Q: What does DFT (PBEsol) give for Br6GeRbSc (space group P312, No. 149)?
A: The bulk elastic modulus is 13 GPa.

Task: estimate the DFT (PBEsol) result for a (0001) film of Fe (about 8 Å thick, with Ag for the outermost Fe).
Answer: density of electronic states g(E) within roughly 0.2 eV on either side of the Fermi level 0.815 states/eV per atom, DOS spin polarization near E_F 39.28 % and highest spin magnetic moment among all atomic sites 0.565 μ_B

Q: What does HSE12s give for Re substituting for Ge in cubic indium digermanate (1 out of 8)?
A: The calculated highest occupied to lowest unoccupied eigenvalue gap is 1.722 eV and the net μ_spin per cell is 3 μ_B.

Q: What does r2SCAN meta-GGA give for Al3In2P3Sb2 (space group Imm2, No. 44)?
A: The cell volume per atom is 25.8 Å³/atom.

Task: estimate the r2SCAN-L result for a neutral Ni vacancy (site 4 of 4) in Hf2Ni9Al (space group P4/mmm) (48-atom cell).
Answer: density of electronic states g(E) within roughly 0.4 eV on either side of the Fermi level 0.699 states/eV per atom

Q: What does r2SCAN meta-GGA give for Ag6GaSn (space group P4/mmm) (remark: doubtful)?
A: The density of electronic states g(E) within roughly 0.4 eV on either side of the Fermi level is 0.277 states/eV per atom.

Task: estimate the LAK result for a sheet of Bi2Sb2Se3Te3.
Answer: conduction band minimum below the vacuum level 4.64 eV

Task: estimate the r2SCAN+D3(BJ) result for La4Pt4Sr (space group I4/m, No. 87).
Answer: cell volume per atom 30.1 Å³/atom

Task: estimate the r2SCAN meta-GGA result for Al5GaLa2 (010) (space group Amm2, No. 38) (9.9 Å thin film).
Answer: surface energy 1.20 J/m2

Task: estimate the r2SCAN meta-GGA result for the (001) surface of NaInSi2O6 (space group C2/c) (7.7 Å film).
Answer: conduction band minimum below the vacuum level 4.18 eV

Task: estimate the r2SCAN+D4 result for Sb substituting for Se (site 3 of 3) in Sr4SSe3 (space group P2/c) (1 in 12).
Answer: net μ_spin per cell 1 μ_B and highest spin magnetic moment among all atomic sites 0.529 μ_B

Task: estimate the HSE06 hybrid DFT result for a neutral S-site vacancy in Pd5SSc (space group P4/mmm, No. 123) (28-atom supercell).
Answer: density of electronic states g(E) within roughly 0.4 eV on either side of the Fermi level 0.268 states/eV per atom